Calculations on Ag2SeO4 (Fddd) (on the lattice of Ag2SO4) with r2SCAN0+SOC yield a computed energy gap of 2.89 eV.
Calculations on PbSbO$_2$F (P2$_1$/m, no. 11) with DFT (PBEsol) yield a bulk modulus of 34 GPa.
Calculations on Cu$_3$Ge (copper germanide) (Pm-3m, no. 221) with HSE06 hybrid DFT yield a mean density of states in a window of roughly ±0.2 eV centred on E$_F$ of 0.231 states/eV per atom and a mean magnitude of the group velocity on the Fermi surface of 12.97 10⁵ m/s.
With PET-OMat-S (machine-learned potential), we obtain for HfSe (hafnium selenide) (P-6m2, no. 187) (in the TiSe lattice) (remark: without LO-TO splitting) a highest optical phonon frequency at Γ of 275 cm-1.
Calculations on orthorhombic perovskite ZrSrO$_3$ (Pnma, no. 62) (+2% biaxial strain in (001), no Poisson relaxation) with GW (G₀W₀@r2SCAN) yield a computed smallest direct gap of 5.341 eV.
Calculations on Ag4Cd2Si2Se7S (Pm) with DFT (PBEsol) yield an electron effective mass m* of 0.09 m_0.
Calculations on In2GaAsSb2 (P-4m2) with PET-MAD-S 1.6 (machine-learned potential) yield a formation energy per atom of -0.27 eV/atom.
With DFT (PBEsol), we obtain for Al$_4$NAs$_3$ (Amm2, no. 38) (+1.5% biaxial strain in (001), no Poisson relaxation) (remark: doubtful: the average over energy may be far from the value at the Fermi level itself, and can even change the other way) a mean density of states in a window of roughly ±0.2 eV centred on E$_F$ of 0.136 states/eV per atom.